1. LaSe2 (Pma2), Sb substituting for Se (site 4 of 4), 1 in 16: r2SCAN+rVV10 theoretical gap between the highest occupied and lowest unoccupied levels 0.000 eV
2. tetragonal In4BiTe2 (I4_1/amd), P-for-Te substitution (P_Te), substituted fraction x = 1/8: hybrid DFT (HSE06) theoretical gap between the highest occupied and lowest unoccupied levels 0.000 eV
3. ε-InSe (P-6m2), Ag substituting for Se (site 1 of 2), 1 in 16: DFT-LDA theoretical gap between the highest occupied and lowest unoccupied levels 0.000 eV
4. monoclinic ordered In0.875Ga0.125As0.625Sb0.375 (Pm), neutral As on the Sb site (As_Sb) (site 2 of 3), periodic cell with 32 atoms: B1WC theoretical gap between the highest occupied and lowest unoccupied levels 0.000 eV
5. monoclinic ordered BiSbSe0.5Te2.5 (C2/m), Sn-for-Bi substitution (Sn_Bi), substituted fraction x = 1/6: rVV10 theoretical gap between the highest occupied and lowest unoccupied levels 0.000 eV
6. orthorhombic Cs3Y3Zn3BiSe8 (Cmcm), two solute atoms far from each other: LDA+U theoretical gap between the highest occupied and lowest unoccupied levels 0.000 eV
7. orthorhombic TiVO4 (Pmc2_1), Fe-for-vanadium substitution (Fe_V), substituted fraction x = 1/4: DFT (r2SCAN) theoretical gap between the highest occupied and lowest unoccupied levels 0.137 eV
8. rock salt strontium monoxide, Hf-for-Sr substitution (Hf_Sr), substituted fraction x = 1/16: DD-PBE0 (remark: doubtful: the moment doesn't fit the electron count, so bands are partly filled on this k-mesh) theoretical gap between the highest occupied and lowest unoccupied levels 0.000 eV, total spin magnetic moment of the cell 1 Bohr magnetons, largest local magnetic moment (spin contribution) 0.053 Bohr magnetons
9. ScSbTe (I4/mmm): MS1 theoretical gap between the highest occupied and lowest unoccupied levels 0.000 eV
10. Ba3VO5 (I4/mcm): hybrid DFT (HSE06) theoretical gap between the highest occupied and lowest unoccupied levels 2.361 eV, largest local magnetic moment (spin contribution) 0.912 Bohr magnetons
11. monoclinic KH3Cu2P2O8F2 (C2/m): hybrid DFT (HSE06) theoretical gap between the highest occupied and lowest unoccupied levels 3.891 eV, largest local magnetic moment (spin contribution) 0.805 Bohr magnetons
12. hexagonal Ca3AsP2 (P-62m), neutral Ca on the As site (Ca_As), periodic cell with 36 atoms: AM05 theoretical gap between the highest occupied and lowest unoccupied levels 0.000 eV
13. Ti3Ni4Ge2Si2 (C2/m): hybrid DFT (HSE06) theoretical gap between the highest occupied and lowest unoccupied levels 0.000 eV
14. L12 Pd3Sn, Ru-for-Sn substitution (Ru_Sn), substituted fraction x = 1/8: hybrid DFT (HSE06) (remark: doubtful: the moment doesn't fit the electron count, so bands are partly filled on this k-mesh) theoretical gap between the highest occupied and lowest unoccupied levels 0.000 eV, total spin magnetic moment of the cell 4.25 Bohr magnetons, largest local magnetic moment (spin contribution) 3.000 Bohr magnetons
15. kaliochalcite (KH3Cu2S2O10): hybrid DFT (HSE06) theoretical gap between the highest occupied and lowest unoccupied levels 3.863 eV, largest local magnetic moment (spin contribution) 0.777 Bohr magnetons
16. monoclinic ordered Hf0.5Zr0.5S0.75Se1.25 (Pm), Ta-for-Zr substitution (Ta_Zr) (next to 1 S and 5 Se), substituted fraction x = 1/4: DFT-LDA theoretical gap between the highest occupied and lowest unoccupied levels 0.000 eV